At the HSE06 level, Mo on the B site in cubic BAs (zero net charge, N↑ − N↓ = 1) (remark: rough, as its electronic state depends on the k-points) shows a smallest eigenvalue of the on-site force-constant matrix of Mo of 23.1 eV/Å², an on-site force constant of Mo along the intermediate principal axis of 23.9 eV/Å² and a maximum principal value of the onsite force-constant tensor Φ_ii of the molybdenum atom of 24.0 eV/Å².
According to r²SCAN, substitutional Mo in c-Si (q = -1, spin S = 1/2) (remark: sensitive to a small gap between the defect's levels) has a smallest eigenvalue of the on-site force-constant matrix of Mo of 14.6 eV/Å², an on-site force constant of Mo along the intermediate principal axis of 16.3 eV/Å² and a maximum principal value of the onsite force-constant tensor Φ_ii of the molybdenum atom of 16.3 eV/Å².